DFT results

* magnesium rhodium fluoride (MgRhF6) [P312, #149]: r²SCAN second-order elastic constant C11 103 GPa, second-order elastic constant C12 44.8 GPa, second-order elastic constant C13 53.9 GPa, second-order elastic constant C33 130 GPa, second-order elastic constant C44 53.7 GPa, second-order elastic constant C15 6.0 GPa